DFT results

Within rev-vdW-DF2, the H-elimination step cyclo[C(CHC)CH(O)CHCCHCH]* → cyclo[C(CHC)CH(O)CHCCCH]* + H* on an Ru(10-11) slab is found to have a length of the breaking C-H bond in the transition state of 1.66 Å, a magnitude of the imaginary frequency at the transition state in the rigid-slab approximation of 883 1/cm, a net adsorbate charge at the transition state from Bader analysis of -1.70 e and a ZPE correction to the forward barrier of -0.16 eV.
Within rev-vdW-DF2, *CH₃C(O)₂CHC(CH₃)O → *CH₃C(O)₂CHC(CH₂)O + *H over Mo(111) is found to have a length of the breaking C-H bond in the transition state of 1.48 Å, a magnitude of the imaginary frequency at the transition state in the rigid-slab approximation of 935 1/cm, a net adsorbate charge at the transition state from Bader analysis of -2.15 e and a ZPE correction to the forward barrier of -0.11 eV.
the reaction Rh(acac)3* → Rh(CH3C(O)CHC(CH2)O)(acac)2* + H* on Rh(111) precovered with 2.5 CH3 per nm² (1.57 nm² cell, acac: acetylacetonate) was studied in rev-vdW-DF2 (remark: the search may have missed a lower arrangement of the layer), where its length of the breaking C-H bond in the transition state equals 1.41 Å, its magnitude of the imaginary frequency at the transition state in the rigid-slab approximation equals 677 1/cm, its net adsorbate charge at the transition state from Bader analysis equals -0.50 e and its ZPE correction to the forward barrier equals -0.14 eV.